We ran r²SCAN+rVV10 on a W atom (in Cl3W; bonded to 3 Cl, and to 4 Ta of the surface) of the adsorbed product of the step WCl4* → WCl3* + Cl* (earlier: WCl5 dissociates at its bond to Cl) on pristine Ta(110) (surface coverage 0.81 nm⁻²) (remark: the product may have lower forms) and found that its minimum bond distance r_min(W–Cl) is 2.53 Å, its maximum bond distance r_max(W–Cl) is 2.75 Å, its closest W–Ta contact distance to the surface is 2.54 Å, its length of the longest bond from tungsten to surface tantalum is 3.08 Å and its vertical distance above the highest heavy atom of the adsorbate-free surface is 1.8 Å.